DFT results

Formula, Space group, Case, Functional, Result
Mg3MoO6, "R3, rhombohedral", aluminum interstitial (Al_i), r2SCAN, binding energy of one added Al atom 2.15 eV; voltage for one added Al atom 0.72 V; volume that one added Al atom takes up 9.2 Å³; change of the cell's net moment with one Al atom added 3 μB
SrCaZn2As3, C2/m, -, HSE06, calculated least direct gap 0.87 eV; calculated band gap with spin-orbit coupling 0.82 eV
Sm3Rh2Ge3, "Cmcm, orthorhombic", -, r2SCAN, shear modulus 44 GPa; Young's modulus 114 GPa
B2 PdBe, "Pm-3m, cubic", (110)-oriented surface, r2SCAN, surface energy 1.79 J/m2
FeAlF5, "Immm, orthorhombic", -, r2SCAN+U, largest atomic moment 3.42 μB; magnetisation 0.00 T; lead of parallel spins over the best other order -1 meV per magnetic atom
BiAl53N54, "R3, rhombohedral", -, r2SCAN, volume 10.6 Å³/atom
Sr2PbO4-type Cd2SnO4, -, (010)-oriented surface, "band alignment (HSE06, as a correction to r2SCAN)", barrier for electrons from GaN by HSE06 -1.68 eV; barrier for holes from GaN by HSE06 0.53 eV; limiting barrier from GaN by HSE06 at the most stable face -1.68 eV
GaAl7N8, "Cm, monoclinic", gallium-site germanium (Ge_Ga), "the study of a defect (r2SCAN, against HSE06's band edges, with one trapped carrier's self-interaction removed)", "defect's formation energy in mid-gap, under the growth that favours it 0.65 eV"
BaPb(BO3)2, "R-3, rhombohedral", (10-14)-oriented surface, the study of adsorption in HSE06+D4 (starting from r2SCAN's structures), adsorption energy of OH by HSE06+D4 1.669 eV
sodalite-type Sr4Al6O12Te, -, -, r2SCAN, density 3.33 g/cm³; energy above competing phases -14 meV/atom; cohesive energy 6.06 eV/atom
CuGa7Al8Sb16, "P1, triclinic", -, HSEsol, net moment 0.00 μB/atom
Sc3Zr2N5, "C2/m, monoclinic", -, r2SCAN, energy of formation -2.12 eV/atom